Relaxed structures from a DFT study of an SnS-type monolayer of SnSiSSe (Si and S above, Sn and Se below)

They can include metastable forms, forms that only their symmetry keeps from distorting, and reference structures, such as a clean host or a free molecule. Many lattices were held, and may come from another functional.

A free-standing sheet (1 S, 1 Se, 1 Si and 1 Sn atoms), relaxed in r2SCAN+rVV10 with the lattice free:
4
Lattice="4.9045 0 0 0 3.6389 0 0 0 17" pbc="T T F"
Sn 2.956 1.819 7.114
Se 4.889 0 7.535
S 2.168 1.819 9.595
Si 0.687 0 9.886

A free-standing sheet (1 S, 1 Se, 1 Si and 1 Sn atoms), relaxed in r2SCAN+rVV10:
4
Lattice="4.9045 0 0 0 3.6389 0 0 0 17" pbc="T T F"
Sn 2.675 1.819 7.306
Se 0.223 0 7.368
Si 0.223 0 9.696
S 2.675 1.819 9.76

A free-standing sheet (1 S, 1 Se, 1 Si and 1 Sn atoms), relaxed in r2SCAN+rVV10:
4
Lattice="4.9045 0 0 0 3.6389 0 0 0 17" pbc="T T F"
Sn 2.956 1.82 7.094
Se 4.89 0 7.514
S 2.168 1.82 9.575
Si 0.686 0 9.864

A free-standing sheet (1 S, 1 Se, 1 Si and 1 Sn atoms), relaxed in r2SCAN+rVV10:
4
Lattice="4.9045 0 0 0 3.6389 0 0 0 17" pbc="T T F"
Sn 2.119 1.819 7.019
Se 0.179 0 7.589
S 2.503 1.819 9.573
Si 0.996 0 9.949

A free-standing sheet (1 S, 1 Se, 1 Si and 1 Sn atoms), relaxed in r2SCAN+rVV10:
4
Lattice="4.9045 0 0 0 3.6389 0 0 0 17" pbc="T T F"
Se 1.26 0 6.943
Sn 3.041 1.819 8.014
Si 0.182 0 9.045
S 1.314 1.819 9.997

A free-standing sheet (1 S, 1 Se, 1 Si and 1 Sn atoms), relaxed in r2SCAN+rVV10 with the lattice free:
4
Lattice="4.0484 0 0 0 4.0484 0 0 0 17" pbc="T T F"
Sn 2.208 2.024 7.119
Se 0.184 0 7.486
S 2.208 2.024 9.668
Si 0.184 0 9.857

A free-standing sheet (1 S, 1 Se, 1 Si and 1 Sn atoms), relaxed in r2SCAN+rVV10 with the lattice free:
4
Lattice="4.1395 0.0016 0 0.0016 4.1395 0 0 0 17" pbc="T T F"
Sn 2.288 2.099 7.114
Se 0.105 4.055 7.493
S 2.043 1.855 9.654
Si 0.459 0.271 9.87

A free-standing sheet (1 S, 1 Se, 1 Si and 1 Sn atoms), relaxed in r2SCAN+rVV10:
4
Lattice="4.9045 0 0 0 3.6389 0 0 0 17" pbc="T T F"
Sn 2.675 1.847 7.301
Se 0.223 3.636 7.407
Si 0.223 0.447 9.704
S 2.675 1.348 9.719

A free-standing sheet (1 S, 1 Se, 1 Si and 1 Sn atoms), relaxed in r2SCAN+rVV10 while held at one point of the path of reversal:
4
Lattice="4.9045 0 0 0 3.6389 0 0 0 17" pbc="T T F"
Sn 2.006 1.821 7.03
Se 0.195 0.002 7.618
S 2.729 1.84 9.558
Si 0.867 3.614 9.929

A free-standing sheet (1 S, 1 Se, 1 Si and 1 Sn atoms), relaxed in r2SCAN+rVV10:
4
Lattice="4.9045 0 0 0 3.6389 0 0 0 17" pbc="T T F"
Sn 2.394 1.819 7.114
Se 0.461 0 7.535
S 3.182 1.819 9.595
Si 4.663 0 9.886

A free-standing sheet (1 S, 1 Se, 1 Si and 1 Sn atoms), relaxed in r2SCAN with the lattice free:
4
Lattice="5.0135 0 0 0 3.6399 0 0 0 17" pbc="T T F"
Sn 3.05 1.82 7.092
Se 4.983 0 7.505
S 2.192 1.82 9.555
Si 0.715 0 9.848

A free-standing sheet (1 S, 1 Se, 1 Si and 1 Sn atoms), relaxed in r2SCAN:
4
Lattice="5.0135 0 0 0 3.6399 0 0 0 17" pbc="T T F"
Sn 2.735 1.82 7.323
Se 0.228 0 7.36
Si 0.228 0 9.674
S 2.735 1.82 9.763

A free-standing sheet (1 S, 1 Se, 1 Si and 1 Sn atoms), relaxed in r2SCAN:
4
Lattice="5.0135 0 0 0 3.6399 0 0 0 17" pbc="T T F"
Sn 3.05 1.82 7.101
Se 4.983 0 7.515
S 2.191 1.82 9.564
Si 0.714 0 9.857

A free-standing sheet (1 S, 1 Se, 1 Si and 1 Sn atoms), relaxed in r2SCAN:
4
Lattice="5.0135 0 0 0 3.6399 0 0 0 17" pbc="T T F"
Sn 2.138 1.82 7.02
Se 0.208 0 7.581
S 2.542 1.82 9.574
Si 1.037 0 9.945

A free-standing sheet (1 S, 1 Se, 1 Si and 1 Sn atoms), relaxed in r2SCAN:
4
Lattice="5.0135 0 0 0 3.6399 0 0 0 17" pbc="T T F"
Se 1.297 0 6.95
Sn 3.09 1.82 8.018
Si 0.2 0 9.041
S 1.337 1.82 9.99

A free-standing sheet (1 S, 1 Se, 1 Si and 1 Sn atoms), relaxed in r2SCAN with the lattice free:
4
Lattice="4.0754 0 0 0 4.0754 0 0 0 17" pbc="T T F"
Sn 2.223 2.038 7.148
Se 0.185 0 7.456
S 2.223 2.038 9.688
Si 0.185 0 9.829

A free-standing sheet (1 S, 1 Se, 1 Si and 1 Sn atoms), relaxed in r2SCAN with the lattice free:
4
Lattice="4.1752 -0.0006 0 -0.0006 4.1752 0 0 0 17" pbc="T T F"
Sn 2.317 2.127 7.134
Se 0.104 4.09 7.473
S 2.045 1.855 9.664
Si 0.467 0.277 9.85

A free-standing sheet (1 S, 1 Se, 1 Si and 1 Sn atoms), relaxed in r2SCAN:
4
Lattice="5.0135 0 0 0 3.6399 0 0 0 17" pbc="T T F"
Sn 2.735 1.84 7.337
Se 0.228 0.053 7.388
Si 0.228 0.486 9.672
S 2.735 1.262 9.724

A free-standing sheet (1 S, 1 Se, 1 Si and 1 Sn atoms), relaxed in r2SCAN while held at one point of the path of reversal:
4
Lattice="5.0135 0 0 0 3.6399 0 0 0 17" pbc="T T F"
Sn 1.977 1.82 7.015
Se 0.199 0 7.655
S 2.793 1.821 9.534
Si 0.956 3.639 9.943

A free-standing sheet (1 S, 1 Se, 1 Si and 1 Sn atoms), relaxed in r2SCAN:
4
Lattice="5.0135 0 0 0 3.6399 0 0 0 17" pbc="T T F"
Sn 2.418 1.82 7.12
Se 0.487 0 7.538
S 3.278 1.82 9.584
Si 4.755 0 9.879

A free-standing sheet (1 S, 1 Se, 1 Si and 1 Sn atoms), relaxed in PBEsol with the lattice free:
4
Lattice="4.6586 0 0 0 3.6749 0 0 0 17" pbc="T T F"
Sn 2.728 1.837 7.11
Se 0.049 0 7.444
S 2.117 1.837 9.621
Si 0.611 0 9.824

A free-standing sheet (1 S, 1 Se, 1 Si and 1 Sn atoms), relaxed in PBEsol:
4
Lattice="4.6586 0 0 0 3.6749 0 0 0 17" pbc="T T F"
Se 0.212 0 7.335
Sn 2.541 1.837 7.307
Si 0.212 0 9.701
S 2.541 1.837 9.789

A free-standing sheet (1 S, 1 Se, 1 Si and 1 Sn atoms), relaxed in PBEsol:
4
Lattice="4.6586 0 0 0 3.6749 0 0 0 17" pbc="T T F"
Sn 2.728 1.837 7.143
Se 0.049 0 7.477
S 2.117 1.837 9.654
Si 0.612 0 9.857

A free-standing sheet (1 S, 1 Se, 1 Si and 1 Sn atoms), relaxed in PBEsol:
4
Lattice="4.6586 0 0 0 3.6749 0 0 0 17" pbc="T T F"
Se 1.185 0 6.916
Sn 2.918 1.837 8.012
Si 0.154 0 9.056
S 1.248 1.837 10.015

A free-standing sheet (1 S, 1 Se, 1 Si and 1 Sn atoms), relaxed in PBEsol with the lattice free:
4
Lattice="4.0325 0 0 0 4.0325 0 0 0 17" pbc="T T F"
Sn 2.2 2.016 7.222
Se 0.183 0 7.38
Si 0.183 0 9.773
S 2.2 2.016 9.756

A free-standing sheet (1 S, 1 Se, 1 Si and 1 Sn atoms), relaxed in PBEsol with the lattice free:
4
Lattice="4.0986 0.0123 0 0.0123 4.0986 0 0 0 17" pbc="T T F"
Sn 2.258 2.073 7.198
Se 0.139 4.039 7.396
S 2.046 1.86 9.739
Si 0.426 0.24 9.798

A free-standing sheet (1 S, 1 Se, 1 Si and 1 Sn atoms), relaxed in PBEsol:
4
Lattice="4.6586 0 0 0 3.6749 0 0 0 17" pbc="T T F"
Se 0.212 0.027 7.317
Sn 2.541 1.862 7.335
Si 0.212 0.363 9.689
S 2.541 1.422 9.79

A free-standing sheet (1 S, 1 Se, 1 Si and 1 Sn atoms), relaxed in PBEsol while held at one point of the path of reversal:
4
Lattice="4.6586 0 0 0 3.6749 0 0 0 17" pbc="T T F"
Sn 2.156 1.837 7.148
Se 0.182 0 7.469
S 2.545 1.837 9.68
Si 0.622 0 9.834

A free-standing sheet (1 S, 1 Se, 1 Si and 1 Sn atoms), relaxed in PBEsol while held at one point of the path of reversal:
4
Lattice="4.6586 0 0 0 3.6749 0 0 0 17" pbc="T T F"
Sn 2.249 1.834 7.181
Se 0.204 0.02 7.415
S 2.507 2.086 9.7
Si 0.546 3.41 9.787

A free-standing sheet (1 S, 1 Se, 1 Si and 1 Sn atoms), relaxed in PBEsol:
4
Lattice="4.6586 0 0 0 3.6749 0 0 0 17" pbc="T T F"
Sn 2.354 1.837 7.143
Se 0.374 0 7.477
S 2.965 1.837 9.654
Si 4.471 0 9.857

A free-standing sheet (1 S, 1 Se, 1 Si and 1 Sn atoms), relaxed in LDA with the lattice free:
4
Lattice="4.5268 0 0 0 3.6733 0 0 0 17" pbc="T T F"
Sn 2.626 1.837 7.096
Se 0.057 0 7.461
S 2.082 1.837 9.61
Si 0.585 0 9.833

A free-standing sheet (1 S, 1 Se, 1 Si and 1 Sn atoms), relaxed in LDA:
4
Lattice="4.5268 0 0 0 3.6733 0 0 0 17" pbc="T T F"
Sn 2.469 1.837 7.29
Se 0.206 0 7.355
Si 0.206 0 9.722
S 2.469 1.837 9.775

A free-standing sheet (1 S, 1 Se, 1 Si and 1 Sn atoms), relaxed in LDA:
4
Lattice="4.5268 0 0 0 3.6733 0 0 0 17" pbc="T T F"
Sn 2.625 1.837 7.131
Se 0.057 0 7.496
S 2.082 1.837 9.646
Si 0.585 0 9.869

A free-standing sheet (1 S, 1 Se, 1 Si and 1 Sn atoms), relaxed in LDA:
4
Lattice="4.5268 0 0 0 3.6733 0 0 0 17" pbc="T T F"
Se 1.139 0 6.921
Sn 2.849 1.837 7.994
Si 0.136 0 9.073
S 1.226 1.837 10.012

A free-standing sheet (1 S, 1 Se, 1 Si and 1 Sn atoms), relaxed in LDA with the lattice free:
4
Lattice="3.9981 0 0 0 3.9981 0 0 0 17" pbc="T T F"
Sn 2.181 1.999 7.209
Se 0.182 0 7.406
S 2.181 1.999 9.738
Si 0.182 0 9.789

A free-standing sheet (1 S, 1 Se, 1 Si and 1 Sn atoms), relaxed in LDA with the lattice free:
4
Lattice="4.054 0.0116 0 0.0116 4.054 0 0 0 17" pbc="T T F"
Sn 2.232 2.048 7.185
Se 0.134 3.992 7.423
S 2.034 1.85 9.721
Si 0.415 0.231 9.813

A free-standing sheet (1 S, 1 Se, 1 Si and 1 Sn atoms), relaxed in LDA:
4
Lattice="4.5268 0 0 0 3.6733 0 0 0 17" pbc="T T F"
Sn 2.469 1.851 7.28
Se 0.206 3.648 7.371
Si 0.206 0.312 9.731
S 2.469 1.536 9.76

A free-standing sheet (1 S, 1 Se, 1 Si and 1 Sn atoms), relaxed in LDA while held at one point of the path of reversal:
4
Lattice="4.5268 0 0 0 3.6733 0 0 0 17" pbc="T T F"
Sn 2.259 1.837 7.224
Se 0.19 0 7.401
S 2.421 1.837 9.741
Si 0.48 0 9.777

A free-standing sheet (1 S, 1 Se, 1 Si and 1 Sn atoms), relaxed in LDA while held at one point of the path of reversal:
4
Lattice="4.5268 0 0 0 3.6733 0 0 0 17" pbc="T T F"
Sn 2.327 1.824 7.223
Se 0.192 0.022 7.367
S 2.4 2.061 9.728
Si 0.431 3.44 9.741

A free-standing sheet (1 S, 1 Se, 1 Si and 1 Sn atoms), relaxed in LDA:
4
Lattice="4.5268 0 0 0 3.6733 0 0 0 17" pbc="T T F"
Sn 2.313 1.837 7.131
Se 0.355 0 7.496
S 2.856 1.837 9.645
Si 4.353 0 9.869

A free-standing sheet (4 S, 4 Se, 4 Si and 4 Sn atoms), loosely relaxed in r2SCAN+rVV10:
16
Lattice="9.8089 0 0 0 7.2778 0 0 0 17" pbc="T T F"
Sn 7.439 1.784 6.807
Se 4.447 3.454 6.787
Sn 2.536 5.423 6.807
Se 9.352 7.094 6.786
Se 0.548 3.572 7.502
Se 5.453 7.21 7.504
Sn 1.845 1.234 8.043
Sn 6.751 4.873 8.044
Si 9.411 0.309 9.084
Si 4.507 3.947 9.085
S 7.756 1.738 9.459
S 2.851 5.376 9.459
Si 5.744 0.499 9.879
Si 0.839 4.137 9.877
S 4.218 2.163 10.218
S 9.121 5.802 10.216

A free-standing sheet (4 S, 4 Se, 4 Si and 4 Sn atoms), loosely relaxed in r2SCAN+rVV10:
16
Lattice="9.8089 0 0 0 7.2778 0 0 0 17" pbc="T T F"
Se 4.441 3.39 6.912
Se 9.344 7.027 6.912
Sn 7.536 1.783 7.053
Sn 2.631 5.422 7.051
Se 0.681 3.517 7.723
Se 5.586 7.156 7.724
Sn 2.149 1.245 8.185
Sn 7.053 4.884 8.186
Si 9.59 0.219 9.177
Si 4.685 3.858 9.177
S 3.233 5.517 9.65
S 8.14 1.878 9.651
Si 0.123 3.592 10.051
Si 5.025 7.23 10.051
S 3.816 2.084 10.199
S 8.723 5.723 10.2
